| Compound | Space group | System | Functional | Result |
|---|---|---|---|---|
| tetragonal Si1 Ta2 | I4/mcm | - | DFT (r2SCAN) | cell volume per atom 16 A^3/atom |
| L12 YPt₃ | Pm-3m | +2% equibiaxial strain in (001), other strain components zero | DFT (PBEsol) | lowest zone-centre optic mode frequency (negative when imaginary) 107.2 1/cm; phonon-limited basal-plane resistivity at 300 K 16.93 uOhm cm; c-axis ρ_e-ph at 300 K 16.61 uOhm cm; electron-phonon coupling strength λ 0.301; electron mean free path at 300 K 9.192 nm |
| rhombohedral Al1 Au1 Ga1 | R-3m | superlattice with a 2 + 2 repeat | DFT (PBEsol) | crystallographic density D_x 8.904 g/cc; average distance from each atom to its closest neighbor 2.603 Å; a 4.257 Å; unit-cell parameter c 20.94 Å; average bond length from Ga to its 4 closest atoms 2.610 Å; average bond length from Al to its 4 closest atoms 2.610 Å |
| rhombohedral Al1 B1 N2 | R3m | under uniaxial strain of +1% in the [0001] direction, other dimensions fixed | DFT (PBEsol) | ΔE vs. the undeformed cell 1.621 meV/atom; σ (uniaxial, tension positive) 6.586 GPa |